First-principles data

Q: What does RPBE//rev-vdW-DF2 give for the reaction MoO2(acac)2* + O* → MoO2(acac)* + CH3C(O)2CHC(CH3)O* on Mo(321) (acac: acetylacetonate) (remark: a lower path, on which other bonds change too, may exist; the barrier may be far too high, as the path may not begin at the reactant's lowest pose; only an estimate, as no saddle converged)?
A: The E_act vs. separately adsorbed reactants is 2.31 eV.

Task: estimate the DD-PBE0 on r²SCAN+rVV10 geometries result for Ruddlesden-Popper Sr4Ti3O10 with 1 Ba for Sr in 2 formula units (stress-free, space group Amm2) (remark: not checked against measurements).
Answer: computed energy gap 3.4 eV

Task: estimate the PBEsol result for a free-standing 1.19 nm thick (0001) film of Co (P63/mmc) (6 atomic layers, with 9.6 H atoms/nm² adsorbed in an ordered layer on the top face, 300 K, current along [11-20], by projection on atomic spheres).
Answer: G_layer/G_total (ballistic, layer 6 from the top) 18.9 %

Q: What does r²SCAN+rVV10 give for orthorhombic Pca2₁ Hf0.5Zr0.5O2 (epitaxially strained to the (011) plane of the polar phase at 0% biaxial strain, in its own lowest-energy orientation, single Hf16Zr16O64 SQS)?
A: The mean atomic charge of Hf from Bader analysis is 2.73 e, the mean atomic charge of Zr from Bader analysis is 2.69 e and the mean atomic charge of O from Bader analysis is -1.36 e.

Q: What does rev-vdW-DF2//r²SCAN+rVV10 give for dicobalt hexacarbonyl tert-butylacetylene adsorbed on bare β-Si3N4(0001) (coverage 0.67 per nm², reacted: split into Co2C12H9O6 (on N and Si) and H (on N), 1 C-H bond opened) (remark: not checked against measurements; the surface is metastable, as it has a lower form; other products may be lower)?
A: The reactive adsorption energy from the gas (negative if exothermic) is -6.73 eV.

Q: What does RPBE on r²SCAN+rVV10 geometries give for a shorted metal-ferroelectric-metal structure of Pca2_1 HfO2(001) with Ti-terminated TiN(111) as top and bottom electrodes (8 cation planes thick, rock-salt TiN strained to fit the film, abrupt single-domain model, polarization counted from cubic fluorite, with 1/2 O added for each outermost cation at its top interface) (remark: not checked against measurements; such voltages were far off in lab checks, mostly with the wrong sign)?
A: The built-in potential Vbi (n-type Schottky barrier at the top electrode minus that at the bottom, at D = 0) is -0.24 V.

Task: estimate the rev-vdW-DF2 result for the reaction Al(C2H5)2(Cp)* → Al(C2H5)2* + (Cp)* on Al/Ru-terminated RuAl(110) (remark: this method missed its lab check; an adsorbate's ring lies on the surface, and has nearly left its metal).
Answer: transition-state energy relative to the adsorbed reactant 0.22 eV

Task: estimate the r2SCAN result for an O atom (bonded to 2 In and 2 Zn; 3.76 Å from the defect) at an O vacancy with one H 4.4 Å away (charge -1; as H on metal; the missing O was bonded to 3 In; the metals nearest to the vacant site are In at 1.5 Å, In at 2.2 Å, Ga at 2.5 Å, In at 2.7 Å and In at 3.5 Å) in amorphous oxide with a metal composition of In:Ga:Zn = 3:1:2 (remark: such values missed their lab check; a learned potential made the glass; it may ionize in a larger cell; metals trap two of the electrons, and in HSE06 such forms are almost never as stable as charge +1; includes a lasting rearrangement of the glass).
Answer: C_Q(¹⁷O) -2.50 MHz and quadrupolar asymmetry parameter ηQ 0.87

Q: What does ωB97M-V/SMD//B3LYP-D4 give for TS3, Si-Ge scission of Si(OH)3-GeH3 (SiGe cluster) by OH⁻ + N(CH3)4⁺, aqueous (3 further explicit waters, etchant at 1 mol/L, its parts already together, associative path; at this point: H transfer)?
A: The central Si atomic charge (IAO) is 1.91 e and the q_IAO(leaving Ge) is -0.13 e.

Task: estimate the HSE06-D3//r²SCAN+rVV10 result for CoCp2 adsorbed on bare monoclinic HfO2(001) (0.95 intact molecules per nm²) (remark: not checked against measurements; partly dissociated, with a bond stretched by over 18%; the surface is metastable, as it has a lower form; a bond of the surface opens).
Answer: electronic adsorption energy ΔE_ads, exothermic negative -1.31 eV

Task: estimate the optB86b-vdW on r²SCAN geometries result for vacancy-mediated migration of Bi in VN (P-6m2, #187) (substituting for N, as a complex with a vacant N site) (remark: the same calculation in r2SCAN missed its lab check; a structure wasn't relaxed in its final electronic state; an upper bound).
Answer: activation energy of diffusion at a fixed vacancy concentration 3.26 eV

Task: estimate the PBEsol ΔSCF on r²SCAN+rVV10 geometries result for a Ta atom (bonded to 4 N, and to Si of the surface) of intact adsorbed Ta(NtBu)(NEt2)3 on bare Si(100), with buckled dimers (p(2×2)) (coverage 0.42 per nm²) (remark: its lab check passed, but had no case like this; its calibration, in a metal, may not carry over; at best metastable, as a reacted form is lower; less sure, as electrons probably drifted into a level that the hole pulls down; less sure for a transition metal in a compound).
Answer: EB(Ta 4f7/2) (adsorbate-free surface E_vac = 0, calibrated to one experimental line) 29.18 eV

Task: estimate the PBEsol on HSE06 geometries result for Mo on In's site next to interstitial O in bixbyite In2O3 (Ia-3) (charge 0, spin 1/2, on the In site with 6 O at a mean 2.19 Å, about C1 symmetry, nucleus: In with 6 O at 2.13 to 2.24 Å, 3.42 Å from the atom with the most spin) (remark: the isotropic part lacks core polarization).
Answer: indium-115 isotropic HFC constant 236 MHz and axial component of the ¹¹⁵In hyperfine tensor, (A∥ − a_iso)/2 2.59 MHz

Q: What does RPBE//r²SCAN+rVV10 give for the reaction Ga(hfac)2* + F* + Hhfac(g) → Ga(hfac)3* + HF(g) at a top Ga atom (originally bonded to 6 F) on GaF3(01-12) surface at a six-coordinate site (2.01 nm² surface cell) (remark: not checked against measurements; a state may be metastable)?
A: The ΔE of ligand uptake is 0.66 eV.

Q: What does RPBE on r²SCAN geometries give for vacancy-mediated migration of Zn in Mo3Si (Pm-3n, #223) (substituting for Mo, as a complex with a vacant Mo site) (remark: not checked against measurements)?
A: The Eb(solute–vacancy), with Eb > 0 for attraction is 0.67 eV.

Q: What does r²SCAN ΔSCF on r²SCAN+rVV10 geometries give for an O atom (in C11H10Co2O5; bonded to C, and to Ti of the surface; O-C 1.21 Å, O-surface Ti 2.08 Å) of the adsorbed product of the step CCTBA → CO* + C11H10Co2O5* (CCTBA dissociates at its Co-C bond) on clean (100)-oriented TiN surface (0.86 nm⁻² coverage) (remark: its lab check passed, but had no case like this; the product may have lower forms)?
A: The O 1s binding energy (referenced to the Fermi level, calibrated to one measured line) is 532.39 eV.